Q: What does a collision-limit estimate on ωB97M(2)//PBE0-D3(BJ) with Lindemann falloff give for the gas-phase reaction O3 → O2 + O (remark: not checked against measurements)?
A: The log10 of an upper bound on the rate constant in s⁻¹ at 300 °C, in 100 Pa of N₂ is 1.6.

Q: What does a collision-limit estimate on ωB97M(2)//PBE0-D3(BJ) with Lindemann falloff give for the gas-phase reaction Ni(acac)2 → Ni(CH3C(O)CHCO)(acac) + CH3 (acac: acetylacetonate) (remark: not checked against measurements; a ground state's spin is unsure)?
A: The log10 of an upper bound on the rate constant in s⁻¹ at 300 °C, in 100 Pa of N₂ is -10.5.

Task: estimate the a collision-limit estimate on ωB97M-V//PBE0-D3(BJ) with Lindemann falloff result for the gas-phase reaction cyclo[CH2CH2CH2CH2CH2CH2] → cyclo[CH2CH2CH2CH2CH2CH] + H (remark: not checked against measurements).
Answer: log10 of an upper bound on the rate constant in s⁻¹ at 300 °C, in 100 Pa of N₂ -19.5

Q: What does a collision-limit estimate on ωB97M(2)//PBE0-D3(BJ) with Lindemann falloff give for the gas-phase reaction N2 → 2 N (remark: not checked against measurements)?
A: The log10 of an upper bound on the rate constant in s⁻¹ at 300 °C, in 100 Pa of N₂ is -78.2.

Q: What does a collision-limit estimate on r²SCAN-D4//PBE0-D3(BJ) with Lindemann falloff give for the gas-phase reaction CH3NC(CH3)NCH2 → CH3CNCH3 + CH2N (remark: not checked against measurements)?
A: The log10 of an upper bound on the rate constant in s⁻¹ at 300 °C, in 100 Pa of N₂ is -7.0.

Task: estimate the a collision-limit estimate on ωB97M-V//PBE0-D3(BJ) with Lindemann falloff result for the gas-phase reaction BH2N(CH3)2 → BH2N(CH2)(CH3) + H (remark: not checked against measurements).
Answer: log10 of an upper bound on the rate constant in s⁻¹ at 300 °C, in 100 Pa of N₂ -18.3

Task: estimate the transition-state theory on PBE0-D3(BJ) with Lindemann falloff result for the gas-phase reaction Nb((CH3)3CN)(N(CH3)2)3 → Nb((CH3)3CN)(CH3NCH2)(N(CH3)2) + HN(CH3)2 (remark: the same calculation in ωB97M-V missed its lab check on main-group rates; the saddle lies below the separated products).
Answer: log10 of an upper bound on the rate constant in s⁻¹ at 300 °C, in 100 Pa of N₂ -1.9

Q: What does a collision-limit estimate on ωB97M(2)//PBE0-D3(BJ) with Lindemann falloff give for the gas-phase reaction MoCp(CO)2(NO) → Mo(CO)2(NO) + Cp (remark: not checked against measurements; far from the other functionals)?
A: The log10 of an upper bound on the rate constant in s⁻¹ at 300 °C, in 100 Pa of N₂ is -28.1.

Task: estimate the a collision-limit estimate on PBE0-D3(BJ) with Lindemann falloff result for the gas-phase reaction RhI3 → RhI2 + I (remark: not checked against measurements; a ground state's spin is unsure; the products need a change of spin).
Answer: log10 of an upper bound on the rate constant in s⁻¹ at 300 °C, in 100 Pa of N₂ -2.5

Q: What does a collision-limit estimate on CCSD(T)//PBE0-D3(BJ) with Lindemann falloff give for the gas-phase reaction HfBr4 → HfBr3 + Br (remark: not checked against measurements)?
A: The log10 of an upper bound on the rate constant in s⁻¹ at 300 °C, in 100 Pa of N₂ is -22.6.

Task: estimate the a collision-limit estimate on ωB97M(2)//PBE0-D3(BJ) with Lindemann falloff result for the gas-phase reaction WOCl → WCl + O (remark: not checked against measurements).
Answer: log10 of an upper bound on the rate constant in s⁻¹ at 300 °C, in 100 Pa of N₂ -57.7

Task: estimate the a collision-limit estimate on r²SCAN-D4//PBE0-D3(BJ) with Lindemann falloff result for the gas-phase reaction MoOI2 → MoI2 + O (remark: not checked against measurements).
Answer: log10 of an upper bound on the rate constant in s⁻¹ at 300 °C, in 100 Pa of N₂ -44.5

Task: estimate the a collision-limit estimate on r²SCAN-D4//PBE0-D3(BJ) with Lindemann falloff result for the gas-phase reaction cyclo[C(CH2CH3)(SiCl3)CHCHCHCH] → cyclo[C(SiCl3)CHCHCHCH] + C2H5 (remark: not checked against measurements).
Answer: log10 of an upper bound on the rate constant in s⁻¹ at 300 °C, in 100 Pa of N₂ -2.2

Task: estimate the a collision-limit estimate on ωB97M-V//PBE0-D3(BJ) with Lindemann falloff result for the gas-phase reaction Al(CH2CHCH2)Cl2 → AlCl2 + CH2CHCH2 (remark: not checked against measurements).
Answer: log10 of an upper bound on the rate constant in s⁻¹ at 300 °C, in 100 Pa of N₂ -7.6

Q: What does transition-state theory on r²SCAN-D4//PBE0-D3(BJ) with Lindemann falloff give for the gas-phase reaction Al(CH3CH(CH2)CH3)2(EtCp) → Al(CH3CH(CH2)CH3)(EtCp)(CH3) + CH3CHCH2 (remark: the same calculation in ωB97M-V missed its lab check on main-group rates; a bond opens before this saddle, over an unknown barrier)?
A: The log10 of an upper bound on the rate constant in s⁻¹ at 300 °C, in 100 Pa of N₂ is -1.6.

Task: estimate the a collision-limit estimate on ωB97M(2)//PBE0-D3(BJ) with Lindemann falloff result for the gas-phase reaction Mo(CH2CHCH2)Cp(CO)2 → Mo(CH2CHCH2)Cp(CO) + CO (remark: not checked against measurements; a ground state's spin is unsure).
Answer: log10 of an upper bound on the rate constant in s⁻¹ at 300 °C, in 100 Pa of N₂ -0.2